Computed values

1. SnSSe, sheet, +0.75% uniaxial strain in its plane, at right angles to a shortest lattice vector: DFT (PBE) transverse strain in the plane -0.178 %
2. WMoTe4, freestanding sheet, uniaxially strained by +6% along a shortest lattice vector: DFT (PBE) transverse strain in the plane -1.503 %